Simulation summary

Calculations on a Zn atom (bonded to 4 O; 3.36 Å from the defect) at an O vacancy (charge +2; the missing O was bonded to 1 Ga and 3 Zn; nearest metals Zn at 2.2 Å, Ga at 2.5 Å, Zn at 2.6 Å, Zn at 2.7 Å and Zn at 3.4 Å) in a-In–Ga–Zn–O with cation ratio In:Ga:Zn = 1:3:6 with r2SCAN (remark: such values missed their lab check; a learned potential made the glass) yield a ⁶⁷Zn quadrupole coupling C_Q (eQV_zz/h) of 37.4 MHz and an asymmetry parameter of the nuclear quadrupole interaction of 0.79.
Calculations on the electron-impact fragmentation of MgI₂ gas into the cation MgI⁺ and the atomic anion I⁻ with CCSD(T)//ωB97X-D3(BJ) (remark: not checked against measurements) yield a thermochemical reaction threshold ΔE(0 K) of 7.83 eV.
With ωB97M-V/C-PCM//B3LYP-D4, we obtain for aqueous Si-N acid hydrolysis of Si(NH₂)₃-NHSi(OH)₃ (SiN cluster model) with H₃O⁺ (3 further explicit waters, etchant at 1 mol/L, associative path) (remark: this method missed its lab check; probably overstates the barrier, as another protonated group would leave first; ωB97M-V's Si-N barriers are far below those from measured etch rates) a largest free energy barrier at 25 °C measured from the reactants or any preceding minimum of 83.7 kJ mol⁻¹ and a log10 of the reaction rate per bond in 1/s from the Eyring equation at 25 °C with 1 M etchant of -1.9.
Calculations on hydrolysis of the Ge–Si bond in the SiGe cluster model Ge(SiH₃)(OH)₂-SiH₃ by H2O in aqueous solution (3 further explicit waters, in pure water, associative path) with r2SCAN-D4/SMD//B3LYP-D4 (remark: this method missed its lab check; in ωB97M-V/SMD it lies below a neighboring minimum, so is no barrier from that side) yield a ΔG‡(TS1) relative to separated reactants (Ge–O formation + 2 H transfers, 25 °C) of 77.3 kJ mol⁻¹ and a G(TS3, 2 H transfers) − ΣG(isolated reactants) at 25 °C of 126.2 kJ mol⁻¹.
With a collision-limit estimate on r2SCAN-D4//PBE0-D3(BJ), we obtain for the gas-phase reaction TeEtCl → TeCl + Et (remark: not checked against measurements; spin-orbit coupling is treated only roughly) a log10 k_∞ (s⁻¹), upper bound, 200 °C of -2.9, a log10 k_∞ (s⁻¹), upper bound, 300 °C of 0.8 and a log10 k_∞ (s⁻¹), upper bound, 400 °C of 3.4.
Calculations on cleavage of the GaH₂(OH₂)–H bond in gas-phase GaH₃(OH₂) with PBE0-D3(BJ)//ωB97X-D3(BJ) (remark: not checked against measurements) yield a 0 K bond dissociation energy of 3.36 eV.
With rev-vdW-DF2, we obtain for the dissociation of adsorbed AlHI into adsorbed AlH and I on the Al/Ni-terminated NiAl(110) surface (remark: this method puts whole depositions too far uphill) a reaction energy for separately adsorbed reactants and products of 0.02 eV.
With HSE06, we obtain for an O vacancy near the interface of amorphous ZrO2 on amorphous Al2O3 (2.0 Å into the amorphous Al2O3 from interface 2, at a site bonded to 3 Al + 1 Zr, Fermi level at the VBM of amorphous ZrO2, against O2 molecules) (remark: one site in one model; includes a wider rearrangement of the stack; not converged with the cell's size; a lower structure may be missing; not checked against measurements) a formation energy of the +2 charge state of -1.87 eV.
With rev-vdW-DF2//r2SCAN+rVV10, we obtain for CHF₃ adsorbed on chlorinated rutile TiO₂(110) with 2.6 terminal and 2.6 bridging Cl per nm² (coverage 0.87 per nm², intact) (remark: not checked against measurements; depends on the slab's thickness) a ΔE_ads (negative means binding) of -0.47 eV.
Calculations on rutile TiO2 with 1 In for Ti and 1 interstitial Li in 8 formula units (lowest arrangement found, stress-free, space group P1) with r2SCAN+rVV10 (remark: not checked against measurements) yield an average bond length d_av of Ti of 1.942 Å, a shortest Ti bond length of 1.803 Å, an effective coordination number of Ti of 5.5, a largest titanium shift from the ideal position of 0.30 Å, an average bond length d_av of In of 2.136 Å and a shortest In bond length of 2.113 Å.
With LDA, we obtain for the tetragonal P42/nmc phase of HfO₂ with Ta substituting on 12.5% of the cation sublattice, charge-balanced by vacancies on 3.12% of the cation sites (stress-free, one quasi-random Hf27Ta4O64 cell) (remark: not checked against measurements; the tetragonal cell is distorted, and is tetragonal only on average) a shortest axis of the pseudocubic unit cell of 4.997 Å, an intermediate pseudocubic lattice parameter of 5.009 Å and a longest pseudocubic lattice constant of 5.119 Å.
With r2SCAN + T-matrix and Boltzmann transport, we obtain for a tin dopant on a hafnium site in monoclinic hafnium oxide (space group P2₁/c) (neutral, 1e20 defects/cm³, 300 K, relaxation-time approximation) (remark: this method missed its lab check; the host's anharmonic force constants fit less well than usual) a phonon frequency at 50% cumulative lattice thermal conductivity of 2.3 THz and a phonon mean free path Λ corresponding to a normalized cumulative thermal conductivity of 50% of 39 nm.
Calculations on the gas-phase reaction Ir(EtCp)(CO)2 + H2 → IrH(CO)2 + EtCpH with ωB97M-V//PBE0-D3(BJ) (remark: not checked against measurements) yield a reaction enthalpy at 298 K of 212.7 kJ mol⁻¹, a reaction Gibbs energy, Δ_rG, at T = 298 K and p = 1 bar of 191 kJ mol⁻¹, a reaction Gibbs energy, Δ_rG, at T = 500 K and p = 1 bar of 175 kJ mol⁻¹ and a reaction Gibbs energy, Δ_rG, at T = 700 K and p = 1 bar of 161 kJ mol⁻¹.
Calculations on substitutional F on the Se site at the (111) intrinsic stacking fault in zinc selenide (space group F4̄3m) (charge +1) with HSE06 on r2SCAN geometries (remark: not checked against measurements) yield a dopant segregation energy at the site closest to the fault plane, taken from the side of the polar fault with the lower dopant energy, negative values meaning segregation is favored of -0.011 eV and a dopant segregation energy at the most favorable site near the fault, taken from the side of the polar fault with the lower dopant energy, negative values meaning segregation is favored of -0.025 eV.
Calculations on the vacancy V_W in free-standing ML 2H-WS₂ (2% tensile biaxial strain) with dielectric-dependent range-separated hybrid r2SCAN (remark: such values missed their lab check) yield a (0/−1) CTL above the VBM of 1.34 eV, a (0/−1) CTL below the CBM of 1.08 eV, a vacuum-aligned ε(0/-1) of -4.98 eV, a (−1/−2) CTL above the VBM of 2.31 eV, a (−1/−2) CTL below the CBM of 0.11 eV and a vacuum-aligned ε(-1/-2) of -4.01 eV.
Calculations on the gas-phase dissociative electron attachment e⁻ + BCl2(NMe2) → BCl2 + NMe2⁻ with PBE0-D3(BJ)//ωB97X-D3(BJ) (remark: not checked against measurements) yield a thermochemical reaction threshold ΔE(0 K) of 4.79 eV.
With r2SCAN+rVV10, we obtain for La,Nb-codoped polar orthorhombic ZrO₂ (Pca2₁) with 12.5% La and 12.5% Nb on the cation sites (stress-free, one quasi-random Zr24La4Nb4O64 cell) (remark: the polar phase is strongly distorted) a mean Bader net atomic charge on lanthanum of 2.16 e, a mean Bader net atomic charge on zirconium of 2.69 e, a mean Bader net atomic charge on niobium of 2.85 e and a mean Bader net atomic charge on oxygen of -1.32 e.
Calculations on a pair made of interstitial oxygen and a silicon dopant on a gallium site in IGZO (space group P2/m) (Ga and Zn ordered in rows, charge -1, on the O site with 2 Ga at 1.89 to 1.90 Å and 2 Zn at 1.99 to 2.34 Å, atom: O with 1 Si at 1.66 Å and 2 Zn at 1.93 to 2.09 Å, part of the defect) with r2SCAN yield a QTAIM atomic charge of O in the ground state of -1.48 e.
Calculations on butanethiol adsorbed on Ru(0001), with a full layer of H in fcc hollows (1.01 nm² cell) with rev-vdW-DF2//r2SCAN+rVV10 (remark: not checked against measurements) yield an adsorption energy for molecular (undissociated) adsorption, negative if favourable of -0.56 eV.
Calculations on CCCHO on Mo(110) with rev-vdW-DF2 yield a shortest C–Mo bond length between adsorbate and surface of 2.01 Å, a shortest O–Mo bond length between adsorbate and surface of 2.14 Å, a length of the longest C-C bond within the adsorbed species of 1.42 Å, an internal C-H bond length of the adsorbate of 1.10 Å and an internal C-O bond length of the adsorbate of 1.39 Å.
Calculations on gaseous SiHI2 (name: diiodosilyl radical) with binary-encounter-Bethe (BEB) theory on Hartree-Fock orbitals with an ωB97M-V threshold (remark: not checked against measurements) yield a total EI cross section (70 eV) of 13.8 Å², a total EI cross section (100 eV) of 12.5 Å², a total EI cross section (200 eV) of 8.99 Å², a total EI cross section (500 eV) of 4.88 Å² and a total EI cross section (1000 eV) of 2.87 Å².
With LC-ωPBE-D3(BJ)/SMD//B3LYP-D4 with no outer waters and a literature proton hydration energy, we obtain for the aqueous half-reaction [Ir(OH)4(H2O)2] + e⁻ ⇌ [Ir(OH)4(H2O)2]⁻ (remark: the same calculation in ωB97M-V/SMD missed its lab check; the method's mean absolute error on like measurements is 0.44 V) an E° vs SHE of -0.13 V.
Calculations on a magnesium dopant on a silicon site in low quartz (silica) (net spin 0 μB at charge 0 and 1 μB at charge -1) with r2SCAN + one-dimensional multiphonon theory with HSE06 coupling (remark: it has rearranged away from the named sites; the spin is unsure; a lower electronic state was found; one vibration describes it poorly; near or past the s-wave limit, so it only shows fast capture; such values missed their lab check badly, and real capture can be far faster) yield a hole trapping cross-section at 300 K, direct multiphonon mechanism, trap charge -1 before capture of 5.9e-12 cm².
Calculations on a niobium dopant on a silicon site in 3C-silicon carbide with r2SCAN with HSE06 band edges + a polaron self-interaction correction (remark: such peaks were too low in GaN) yield a PL peak position for radiative hole capture by the 0 charge state of 1.76 eV.